First-principles data

formula, system, theory, remark, minimum principal value of the onsite force-constant tensor Φ_ii of the silicon atom [eV/Å²], intermediate principal on-site spring constant k_mid of silicon [eV/Å²], on-site force constant of Si along the stiffest direction [eV/Å²]
β-gallia, "Si at an interstitial site, charge +4", PBEsol, "rough, as a distortion around the defect is nearly unstable", 36.7, 38.6, 45.6